Simulation summary

Cs₂Li₂TiO₄ (space group P1̄, #2) was studied in r²SCAN, where its V/N equals 17.1 Å^3/atom.
Sr₈Pd₂₃AuO₃₂ (space group I4̄m2, #119) was studied in r²SCAN, where its magnetic moment per atom equals 0.00 Bohr magnetons per atom.
CuBSeS (space group I212121) was studied in r²SCAN (remark: no self-trapped carrier was found), where its self-trapping energy EST of a hole equals 0.00 eV.
Hf4NiBi2 (space group I4/mcm) was studied in r²SCAN, where its V/N equals 22.3 Å^3/atom.
Within r2SCAN+rVV10, AgBi₃ (space group R3̄m, #166) is found to have a bulk modulus B of 61 GPa.
Sr₂MnNbO₆ (space group I4/m, #87) was studied in r2SCAN+U, where its ΔEf equals -3.02 eV per atom.
Cs₂NaGaP₂ (space group Ibam, #72) was studied in r²SCAN, where its calculated band gap equals 1.77 eV.
Within r2SCAN+rVV10, BaAl₂Te₄ (space group P4/nbm, #125) is found to have a crystal density of 4.73 g/cm3, an energy relative to competing phases of -70 meV per atom and a cohesive energy of 3.86 eV per atom.